Calculations on rhombohedral CoPd (R3̄m) with DFT-PBE yield a magnetization M of 1.09 μB per atom. When CoPd (phase not stated) is measured, the saturation moment per atom is 1.16 μB.

With DFT (r2SCAN), we obtain for β-cobalt metal a magnetization M of 1.84 μB per atom. When Co (Fm-3m) is measured, the saturation moment per atom is 1.751 μB (β).

With TPSS, we obtain for orthorhombic Mg₃Cd₂Zn₃S₈ (Cmm2) an electron effective mass of 0.21 m0.

Calculations on the (0 1 0) surface plane of monoclinic CoFe (P2₁/m) (5.9 Å film) with PET-OMat-S (machine-learned potential) yield a specific surface energy of 2.36 J/m^2.

Calculations on a sheet of Ga2SeS (P63mc) (4 layers) with DFT (LDA) (remark: doubtful) yield a valence band maximum below the vacuum level of 4.96 eV.

With DFT (LDA), we obtain for an isolated sheet of trigonal TiSTe (P3m1) (4 layers) (remark: doubtful) an electronic DOS in a window of about ±0.2 eV centered on the Fermi energy of 0.398 states/eV per atom.

With PBE+D3(BJ), we obtain for the (112̄0) surface plane of rhombohedral Mg₃ZnSe₄ (R3̄m) (7.6 Å film) a computed lowest direct bandgap of 1.359 eV.

Calculations on an isolated sheet of 3R-MoSSe (R3m) (2 layers) with DFT (LDA) (remark: doubtful) yield an electron effective mass of 0.54 m0.

With rev-vdW-DF2, we obtain for rhombohedral SrCaCl₄ (R3̄m) a mean atomic volume of 26.8 Å³/atom.

With DFT-PBEsol, we obtain for AuCu3-type NdPt₃ a magnetization M of 0.68 μB per atom.

Calculations on a B(C) center (next to 4 V and 2 Zr) in tetragonal ZrVC₂ (P4/mmm) (1 in 16) with DFT-PBE yield an electronic DOS in a window of about ±0.4 eV centered on the Fermi energy of 0.414 states/eV per atom.

Calculations on the (101̄0) surface plane of hexagonal ZnTe (zinc telluride) (P6₃mc) (5.0 Å film) with SevenNet-l3i5+D3(BJ) (machine-learned potential) yield a specific surface energy of 0.60 J/m^2. In experiments on ZnTe (F-43m), the surface energy is 0.56 J/m² ((110) face, fracture energy, fracture experiments).

With MACE-MPA-0 (machine-learned potential), we obtain for monoclinic HfZrTi₂O₈ (C2) a mean atomic volume of 13.3 Å³/atom.

With DFT-PBEsol, we obtain for the (112̄0) surface plane of trigonal InGaNAs (P3m1) (7.5 Å film) an EA of 4.53 eV.

With DFT-PBE, we obtain for a Ga(Zn) center in ilmenite-type zinc metagermanate (1 in 8) a computed widest band gap in the vicinity of the Fermi level of 1.817 eV and a computed energy gap between occupied and unoccupied states of 0.000 eV.

Calculations on zinc-blende aluminium arsenide with MS2 (remark: doubtful: it includes the strain energy of another functional's geometry) yield a formation enthalpy of -0.60 eV atom⁻¹. Experiment gives it a formation enthalpy of -0.6027 eV/atom (298.15 K).